Q: What does PET-OMat-S (machine-learned potential) give for intermetallic V8Zn (I4/mmm, no. 139)?
A: The elastic constant C44 is 35.93 GPa, the Poisson's ratio (Hill average) is 0.402, the longitudinal speed of sound in a polycrystal is 5.671 km/s, the transverse speed of sound in a polycrystal is 2.296 km/s and the elastic Debye temperature is 324.2 K.

Q: What does DFT-PBEsol give for europium nickel tin germanide (EuNiSnGe2) (I4mm, no. 107)?
A: The density is 8.007 g/cm³, the mean distance to the nearest neighbour is 2.555 Å, the lattice constant a is 4.436 Å, the lattice constant c is 10.01 Å and the mean distance from the Eu site to its 17 nearest neighbours is 3.366 Å.

Task: estimate the PBEsol+SOC result for barium copper silicide (BaCu3Si) (P4/nmm, no. 129).
Answer: density of states within about 0.2 eV of the Fermi level 0.525 states/eV per atom

Task: estimate the DFT-PBEsol result for LiAgScAlSe4 (Aem2, no. 39) (remark: doubtful).
Answer: hole mass (harmonic mean over directions) 0.746 m_e

Task: estimate the DFT-PBEsol result for LaCo2SiN (Cmcm, no. 63) (on the lattice of LaMn2SiN).
Answer: net moment 0.16 μB per atom

Q: What does PET-OMAD-S (machine-learned potential) give for Ca3Cu4In2 (C2/m)?
A: The lowest optical phonon at the zone centre (negative if imaginary) is 60.77 cm⁻¹.

Task: estimate the SevenNet-0 (machine-learned potential) result for barium scandium tantalum oxide (Ba2ScTaO6) (P4/mmm, no. 123) (remark: without LO-TO splitting).
Answer: top optical phonon 709 cm⁻¹

Q: What does r2SCAN+SOC give for intermetallic Nb2NiBi (P2_1/m, no. 11) (+1% biaxial strain in the (010) plane)?
A: The volume is 18.4 Å³ per atom.

Task: estimate the SOGGA11 result for intermetallic Mo2CrMn (Fm-3m, no. 225).
Answer: volume 13.7 Å³ per atom

Q: What does DFT-r2SCAN give for intermetallic Ta11W (Cmmm, no. 65)?
A: The longest distance from W to its first shell of neighbours is 2.832 Å.

Task: estimate the RS-DDH result for Ag3GeF7 (R3m, no. 160).
Answer: theoretical smallest direct gap 3.667 eV

Q: What does DFT-r2SCAN give for In9SnBi2 (P4/mmm) (+1% biaxial strain in the (001) plane)?
A: The lattice constant a is 4.633 Å, the lattice constant c is 15.71 Å, the density is 7.729 g/cm³, the mean distance to the nearest neighbour is 3.278 Å, the shortest distance from Sn to its first shell of neighbours is 3.276 Å and the longest distance from Sn to its first shell of neighbours is 3.417 Å.